{"compound": "LiRhIn2", "space_group": "Fm-3m", "method": "HSE06 hybrid DFT", "remark": "not checked against measurements", "ballistic conductance per area (across the (001) plane) [×10¹⁵ S/m²]": 0.803, "ballistic conductance per area (across the (110) plane) [×10¹⁵ S/m²]": 0.773, "ballistic conductance per area (across the (111) plane) [×10¹⁵ S/m²]": 0.807, "ballistic conductance per area (mean over all planes) [×10¹⁵ S/m²]": 0.794}
{"compound": "cubic ZrP", "space_group": "Fm3̄m", "method": "TASK", "remark": "not checked against measurements", "ballistic conductance per area (across the (001) plane) [×10¹⁵ S/m²]": 0.710, "ballistic conductance per area (across the (110) plane) [×10¹⁵ S/m²]": 0.803, "ballistic conductance per area (across the (111) plane) [×10¹⁵ S/m²]": 0.842, "ballistic conductance per area (mean over all planes) [×10¹⁵ S/m²]": 0.797}
{"compound": "Pt2Si", "space_group": "I4/mmm", "method": "GGA-PBEsol", "remark": "not checked against measurements", "ballistic conductance per area (across the (001) plane) [×10¹⁵ S/m²]": 0.996, "ballistic conductance per area (across the (100) plane) [×10¹⁵ S/m²]": 0.500, "ballistic conductance per area (across the (110) plane) [×10¹⁵ S/m²]": 0.544, "ballistic conductance per area (across the (101) plane) [×10¹⁵ S/m²]": 0.703, "ballistic conductance per area (across the (111) plane) [×10¹⁵ S/m²]": 0.630, "ballistic conductance per area (mean over all planes) [×10¹⁵ S/m²]": 0.697}
{"compound": "orthorhombic La₅Ni₆In₁₁", "space_group": "Cmmm", "system": "r2SCAN-relaxed structure, c < a < b", "method": "r2SCAN meta-GGA", "ballistic conductance per area (across the (111) plane) [×10¹⁵ S/m²]": 0.243}
{"compound": "orthorhombic NbPS", "space_group": "Immm", "system": "r2SCAN-relaxed structure, a < b < c", "method": "r2SCAN + spin-orbit coupling", "ballistic conductance per area (across the (001) plane) [×10¹⁵ S/m²]": 0.188, "ballistic conductance per area (across the (100) plane) [×10¹⁵ S/m²]": 0.358, "ballistic conductance per area (across the (010) plane) [×10¹⁵ S/m²]": 0.347, "ballistic conductance per area (across the (110) plane) [×10¹⁵ S/m²]": 0.377, "ballistic conductance per area (across the (101) plane) [×10¹⁵ S/m²]": 0.352, "ballistic conductance per area (across the (011) plane) [×10¹⁵ S/m²]": 0.344}
{"compound": "orthorhombic Pt₅Al₃", "space_group": "Pbam", "system": "r2SCAN-relaxed structure, c < a < b", "method": "HSE06 hybrid DFT", "ballistic conductance per area (across the (001) plane) [×10¹⁵ S/m²]": 0.333, "ballistic conductance per area (across the (100) plane) [×10¹⁵ S/m²]": 0.327, "ballistic conductance per area (across the (010) plane) [×10¹⁵ S/m²]": 0.450, "ballistic conductance per area (across the (110) plane) [×10¹⁵ S/m²]": 0.365, "ballistic conductance per area (across the (101) plane) [×10¹⁵ S/m²]": 0.332, "ballistic conductance per area (across the (011) plane) [×10¹⁵ S/m²]": 0.361}
{"compound": "orthorhombic NiSi₂P₃", "space_group": "Imm2", "system": "crystal structure from r2SCAN, cell edges a, c, b in order of increasing length", "method": "LAK", "ballistic conductance per area (across the (001) plane) [×10¹⁵ S/m²]": 0.120, "ballistic conductance per area (across the (100) plane) [×10¹⁵ S/m²]": 0.305, "ballistic conductance per area (across the (010) plane) [×10¹⁵ S/m²]": 0.109, "ballistic conductance per area (across the (110) plane) [×10¹⁵ S/m²]": 0.297, "ballistic conductance per area (across the (101) plane) [×10¹⁵ S/m²]": 0.270, "ballistic conductance per area (across the (011) plane) [×10¹⁵ S/m²]": 0.118}
{"compound": "alpha-ZrSb₂", "system": "r2SCAN-relaxed structure, c < a < b", "method": "LAK", "ballistic conductance per area (across the (111) plane) [×10¹⁵ S/m²]": 0.0949}
{"compound": "tetragonal Ta₂Se", "space_group": "P4/nmm", "system": "geometry optimized at the r²SCAN level", "method": "r2SCAN + spin-orbit coupling", "remark": "without dispersion, so weakly bound layers or chains may lie too far apart", "ballistic conductance per area (across the (001) plane) [×10¹⁵ S/m²]": 0.161, "ballistic conductance per area (across the (100) plane) [×10¹⁵ S/m²]": 0.317, "ballistic conductance per area (across the (110) plane) [×10¹⁵ S/m²]": 0.305, "ballistic conductance per area (across the (101) plane) [×10¹⁵ S/m²]": 0.308, "ballistic conductance per area (across the (111) plane) [×10¹⁵ S/m²]": 0.302}
{"compound": "monoclinic AuAl", "space_group": "P2₁/m", "method": "TASK", "remark": "not checked against measurements", "ballistic conductance per area (across the (111) plane) [×10¹⁵ S/m²]": 0.542, "ballistic conductance per area (mean over all planes) [×10¹⁵ S/m²]": 0.548}
{"compound": "orthorhombic LiIrB", "space_group": "Fddd", "system": "r2SCAN-relaxed structure, a < b < c", "method": "r2SCAN meta-GGA", "ballistic conductance per area (across the (001) plane) [×10¹⁵ S/m²]": 0.0927, "ballistic conductance per area (across the (100) plane) [×10¹⁵ S/m²]": 0.124, "ballistic conductance per area (across the (010) plane) [×10¹⁵ S/m²]": 0.156, "ballistic conductance per area (across the (110) plane) [×10¹⁵ S/m²]": 0.142, "ballistic conductance per area (across the (101) plane) [×10¹⁵ S/m²]": 0.129, "ballistic conductance per area (across the (011) plane) [×10¹⁵ S/m²]": 0.141}
{"compound": "orthorhombic Cu₅As₂", "space_group": "Ibam", "system": "r2SCAN-relaxed structure, c < a < b", "method": "GGA-PBEsol", "ballistic conductance per area (across the (111) plane) [×10¹⁵ S/m²]": 0.563}
{"compound": "rhombohedral HgIn", "space_group": "R3̄m", "system": "geometry optimized at the r²SCAN level", "method": "HSE06 hybrid DFT", "ballistic conductance per area (across the (0001) plane) [×10¹⁵ S/m²]": 0.985, "ballistic conductance per area (across the (10-10) plane) [×10¹⁵ S/m²]": 0.899, "ballistic conductance per area (across the (11-20) plane) [×10¹⁵ S/m²]": 0.878, "ballistic conductance per area (across the (10-11) plane) [×10¹⁵ S/m²]": 0.908}
{"compound": "orthorhombic LuZn₃", "space_group": "Pnma", "system": "at the r2SCAN equilibrium geometry, lattice constants ordered b < a < c", "method": "LAK", "ballistic conductance per area (across the (001) plane) [×10¹⁵ S/m²]": 0.327, "ballistic conductance per area (across the (100) plane) [×10¹⁵ S/m²]": 0.472, "ballistic conductance per area (across the (010) plane) [×10¹⁵ S/m²]": 0.527, "ballistic conductance per area (across the (110) plane) [×10¹⁵ S/m²]": 0.521, "ballistic conductance per area (across the (101) plane) [×10¹⁵ S/m²]": 0.466, "ballistic conductance per area (across the (011) plane) [×10¹⁵ S/m²]": 0.509}
{"compound": "Pd3P", "space_group": "Pnma", "system": "r2SCAN structure, axes c < a < b", "method": "LAK", "ballistic conductance per area (across the (111) plane) [×10¹⁵ S/m²]": 0.424}
{"compound": "tetragonal Mo₃B₂", "space_group": "P4/mbm", "system": "geometry optimized at the r²SCAN level", "method": "LAK", "ballistic conductance per area (across the (001) plane) [×10¹⁵ S/m²]": 0.812, "ballistic conductance per area (across the (100) plane) [×10¹⁵ S/m²]": 0.903, "ballistic conductance per area (across the (110) plane) [×10¹⁵ S/m²]": 0.870, "ballistic conductance per area (across the (101) plane) [×10¹⁵ S/m²]": 0.809, "ballistic conductance per area (across the (111) plane) [×10¹⁵ S/m²]": 0.817}